{"compound": "HSiTiY", "space_group": "P4/nmm, tetragonal", "method": "r2SCAN", "D_calc [g cm⁻³]": 4.36, "crystal binding energy relative to isolated atoms [eV per atom]": 4.73, "N(E_F) [per eV per atom]": 0.28}
{"compound": "AgCuI2", "space_group": "I-42d, tetragonal", "method": "r2SCAN", "D_calc [g cm⁻³]": 5.67, "E_compound − E_competing phases [meV per atom]": 16, "crystal binding energy relative to isolated atoms [eV per atom]": 2.57}
{"compound": "CsPd2Te8Ti4", "space_group": "R-3m, rhombohedral", "method": "r²SCAN+rVV10", "D_calc [g cm⁻³]": 6.16, "E_compound − E_competing phases [meV per atom]": 57, "crystal binding energy relative to isolated atoms [eV per atom]": 4.08, "N(E_F) [per eV per atom]": 0.28}
{"compound": "CeLa2N4Th", "space_group": "P2/m, monoclinic", "method": "r2SCAN", "D_calc [g cm⁻³]": 8.27, "E_compound − E_competing phases [meV per atom]": 3, "crystal binding energy relative to isolated atoms [eV per atom]": 6.28, "N(E_F) [per eV per atom]": 0.39}
{"compound": "tricesium phosphate", "space_group": "P213, cubic", "method": "r2SCAN", "D_calc [g cm⁻³]": 4.67, "crystal binding energy relative to isolated atoms [eV per atom]": 4.43}
{"compound": "GdZn6Sn5Sb2As9S", "space_group": "P1", "method": "r²SCANh", "D_calc [g cm⁻³]": 5.48, "E_compound − E_competing phases [meV per atom]": 101}
{"compound": "Cu2KSb", "space_group": "P-3m1, trigonal", "method": "vdW-DF3-opt2", "D_calc [g cm⁻³]": 4.57, "E_compound − E_competing phases [meV per atom]": 134, "N(E_F) [per eV per atom]": 0.35}
{"compound": "Ag4Al5Cu4Ni2", "space_group": "I4/mmm, tetragonal", "method": "r2SCAN", "D_calc [g cm⁻³]": 7.61, "E_compound − E_competing phases [meV per atom]": 43, "crystal binding energy relative to isolated atoms [eV per atom]": 3.89, "N(E_F) [per eV per atom]": 0.23}